A C atom (bonded to 3 H and N; one of 2 alike) of intact adsorbed HNMe2 on bare Mo(110) (coverage 0.89 per nm²) was studied in r²SCAN ΔSCF on r²SCAN+rVV10 geometries (remark: not checked against measurements), where its core-level C 1s binding-energy shift (relative to C bonded to 3 H and N in gaseous HNMe2, after adding the adsorbate-free surface's work function) equals -0.88 eV, its initial-state part of the C 1s shift (relative to C bonded to 3 H and N in gaseous HNMe2, after adding the adsorbate-free surface's work function) equals 1.66 eV and its final-state (screening) part of the C 1s shift (relative to C bonded to 3 H and N in gaseous HNMe2, after adding the adsorbate-free surface's work function) equals -2.54 eV.

Within r²SCAN + T-matrix and Boltzmann transport, Sc on Si's site in diamond cubic Si (Fd-3m) (charge +1, Sc relaxed off the site, no free-carrier scattering, 1e20 defects/cm³) (remark: this method missed its lab check on dopants that give free carriers; rough, as its electronic state depends on the k-points; rough, as an atom is too loosely held to be harmonic; sensitive to a small gap between the defect's levels) is found to have a mean phonon-defect scattering rate at 1 THz (mass perturbation only) of 0.0098 ns⁻¹, a mean phonon-defect scattering rate at 1.5 THz (mass perturbation only) of 0.055 ns⁻¹, a mean phonon-defect scattering rate at 2 THz (mass perturbation only) of 0.21 ns⁻¹, a mean phonon-defect scattering rate at 3 THz (mass perturbation only) of 2.2 ns⁻¹, a mean phonon-defect scattering rate at 4 THz (mass perturbation only) of 15 ns⁻¹ and a mean phonon-defect scattering rate at 6 THz (mass perturbation only) of 12 ns⁻¹.

hexagonal SiC (4H, P6₃mc) with 1.3×10²¹ As atoms/cm³ occupying 2.78% of the Si positions (dopants: neutral and periodic, site: quasi-cubic, neighbors: 4 C, lattice: undoped r2SCAN, site symmetry: 3m, SOC: off) was studied in r²SCAN (remark: not checked against measurements; another form is close in energy, and other methods may prefer it), where its Fermi level position with respect to the conduction band edge (E_F − E_c) equals 0.349 eV.

CH3NH2(ads) → CH3NH(ads) + H(ads) on Al-terminated RuAl(100) was studied in RPBE//rev-vdW-DF2 (remark: not checked against measurements; the program warned about an electronic state), where its reaction energy for separately adsorbed reactants and products equals -0.25 eV.

Within r²SCAN+rVV10, tetrakis(dimethylamido)hafnium adsorbed on a full inhibitor layer of (dimethylamino)trimethylsilane (bound by SiMe3(NMe2) → SiC5H14N* + ½ H2; 1.8 per nm²) on bare Pt(111) (1.67 nm² cell) (remark: not checked against measurements) is found to have a molecular E_ads, negative for exothermic adsorption of -0.79 eV.

The reaction SiH2Cl* → SiH2* + Cl* (decomposition of an adsorbed fragment; the group's Cl moves to a surface Si atom that is three or more bonds from its site, and its Si atom bonds to a surface Si atom that is two bonds from its site) at the two atoms of one dimer (Si-SiH2Cl and Si-Cl) on otherwise clean silicon(001)-2×1 with one carbon atom in the nearest like top site not bonded to the site (2.36 nm² surface cell) was studied in r²SCAN+rVV10 (remark: a state with two lone dangling bonds may have a lower, spin-polarized form), where its d(Cl-Si) of the new bond, product equals 2.08 Å and its new Si-Si bond length in the product equals 2.42 Å.

the surface reaction CHCC(a) → CH(a) + C2(a) on Si-terminated CoSi2(111) with O preadsorbed at 8.1 atoms nm⁻² (surface cell area 1.12 nm²) was studied in RPBE//rev-vdW-DF2 (remark: the surface itself rearranges; the layer rearranges into a lower form than its reference; an adsorbed state may be short-lived; the layer has a lower arrangement that the search missed; the barrier may be too high, as the path starts above the reactants' lowest state; counts from the reactant's rearranged layer; the top may be too high, as its layer is in a higher form than the reactant's; the search may have missed a lower arrangement of the layer; may include a further rebuilding of the surface), where its transition-state energy relative to the adsorbed reactant equals 1.74 eV and its activation energy of the reverse reaction from the separately adsorbed products equals 0.54 eV.

Within r²SCAN+rVV10, the etch reaction ZnO(s) + 2 H(Me2amd)(g) → Zn(Me2amd)2(g) + H2O(g) (Me2amd = N,N'-dimethylacetamidinate) of bulk crystalline ZnO (P63mc) is found to have an overall reaction energy, normalised to the number of atoms removed of 1.37 eV.

Within LAK on r²SCAN geometries, an In atom (neighbours O at 2.03, 2.17, 2.20, 2.28 and 2.42 Å; H at 1.80 Å; nearest metal Ga at 2.96 Å; 1.8 Å from the defect) at interstitial H (charge -1; as H on metal; nearest metals In at 1.8 Å, Zn at 1.9 Å, Zn at 2.1 Å, Zn at 2.3 Å and In at 3.2 Å) in amorphous InGaZnO4 cooled from the melt at 3 K/ps (remark: such values missed their lab check, which had only other elements; a learned potential made the glass; usually not the lowest form at this charge; includes a lasting rearrangement of the glass) is found to have a C_Q (e²qQ/h) of ¹¹⁵In of -365 MHz and an electric field gradient asymmetry parameter of 0.60.

Within a collision-limit estimate on PBE0-D3(BJ), the gas-phase reaction SeH(OMe) → SeH + OMe (remark: not checked against measurements) is found to have a log10(k∞,max/s⁻¹) at 200 °C of -4.9, a log10(k∞,max/s⁻¹) at 300 °C of -1.1 and a log10(k∞,max/s⁻¹) at 400 °C of 1.6.

Within r²SCAN, an O atom (bonded to 1 In and 2 Ga at 1.83 to 2.07 Å) in indium gallium oxide (amorphous, 1 In per 1 Ga) (melt-quench model no. 2, without defects) (remark: such values missed their lab check; a learned potential made the glass) is found to have a ¹⁷O QCC (C_Q) of 5.72 MHz and an electric field gradient asymmetry parameter of 0.18.

the reaction H2* → 2 H* on Ni/Si-terminated NiSi(111) precovered with 5.2 H per nm² (surface cell area 1.16 nm²) was studied in r²SCAN+rVV10//rev-vdW-DF2 (remark: the same calculation in rev-vdW-DF2 missed its lab check on clean surfaces' barriers; the layer rearranges into a higher form than its reference, and a lower one may exist; the search may have missed a lower arrangement of the layer), where its transition-state energy relative to the adsorbed reactant equals 0.56 eV, its activation energy of the reverse reaction from the separately adsorbed products equals 0.50 eV and its transition-state energy relative to the gas-phase reactant equals 0.37 eV.